Computed values

We ran r2SCAN ΔSCF on r2SCAN+rVV10 geometries on a surface Zr atom (bonded to 6 O, and to O of the adsorbate; 1.6 Å below the adsorbate-free surface's top heavy atom; one of 2 alike) beside intact adsorbed Si(nPr)(OMe)3 on hydroxylated monoclinic ZrO2(-111), with 4.5 bridging OH per nm² (coverage 0.75 per nm²) (remark: its lab check passed, but had no case like this; its calibration, in a metal, may not carry over; a bond of the surface opens; less sure for a transition metal in a compound) and found that its core-level Zr 3d5/2 binding energy (from the vacuum level of the adsorbate-free surface, calibrated to one measured line) is 186.16 eV.